Computed values

Crystal; Space group; System; Functional; EA [eV]
monoclinic ordered Mg₀.₈Zn₀.₂O; C2/m; (100) slab, 12.9 Å film; r2SCAN+rVV10; 3.88
CuPt-type In₀.₅Al₀.₅P; -; (112̄0) slab, 12.1 Å film; r2SCAN+SOC; 4.08